Calculations on the (100) face of Pd4Au5 (I4/mmm) (12.8 Å thick film) with HSE06 (remark: doubtful: it includes the strain energy of another functional's geometry) yield a surface energy of 1.39 J/m².
Calculations on the (010) face of YSeO3F (P21/m) (10.5 Å thick film) with rev-vdW-DF2 (remark: doubtful: it includes the strain energy of another functional's geometry) yield a surface energy of 0.54 J/m².
Calculations on the (100) face of InMnF3 (Ama2) (4.1 Å thick film) with BEEF-vdW (remark: not the ground state; doubtful: it includes the strain energy of another functional's geometry) yield a surface energy of 0.19 J/m².
Calculations on the (11-20) face of CoPdNi4 (P3m1) (3.8 Å thick film) with PBEsol yield a surface energy of 2.41 J/m².
With PBEsol, we obtain for the (100) face of Pt4Pd4Bi (I4/mmm) (8.5 Å thick film) a surface energy of 1.85 J/m².
Calculations on the (11-20) face of NbMoN (P3m1) (4.6 Å thick film) with r2SCAN yield a surface energy of 2.40 J/m².
With LDA, we obtain for the (010) face of Ti3Se (Cmcm) (9.4 Å thick film) (remark: doubtful: it includes the strain energy of another functional's geometry) a surface energy of 2.22 J/m².
With HISS, we obtain for the (010) face of AgOF (C2/m) (7.2 Å thick film) (remark: doubtful: it includes the strain energy of another functional's geometry) a surface energy of 0.18 J/m².
Calculations on the (11-20) face of TiNbMo4Ru2 (R-3m) (4.4 Å thick film) with PBEsol yield a surface energy of 2.56 J/m².
With HISS, we obtain for the (001) face of Zr6Ru5Pd (Immm) (20.7 Å thick film) (remark: doubtful: it includes the strain energy of another functional's geometry) a surface energy of 2.34 J/m².
Calculations on the (010) face of Tl3Cd2I7 (Pbam) (22.1 Å thick film) with PBEsol yield a surface energy of 0.10 J/m².
Calculations on the (010) face of CuSnBiTe3 (P21/m) (8.5 Å thick film) with r²SCAN+SOC (remark: doubtful: it includes the strain energy of another functional's geometry) yield a surface energy of 0.22 J/m².
Calculations on the (110) face of Co4Ga3Al (P4/mmm) (6.0 Å thick film) with LDA (remark: doubtful: it includes the strain energy of another functional's geometry) yield a surface energy of 2.21 J/m².
With PBEsol, we obtain for the (100) face of Hf4CN (I41md) (3.8 Å thick film) a surface energy of 2.43 J/m².
With PBEsol, we obtain for the (110) face of Y3Ru2Zn (P4/mmm) (9.6 Å thick film) a surface energy of 1.46 J/m².
Calculations on the (0001) face of Ta3S4 (P63/m) (5.0 Å thick film) with PET-OMat-S (machine-learned potential) yield a surface energy of 0.96 J/m².
Calculations on the (11-20) face of MoSiC2 (R3m) (4.6 Å thick film) with r2SCAN yield a surface energy of 1.95 J/m².
With PBEsol+D3(BJ), we obtain for the (100) face of Na2LiPSe4 (I-4) (3.6 Å thick film) (remark: doubtful: it includes the strain energy of another functional's geometry) a surface energy of 0.45 J/m².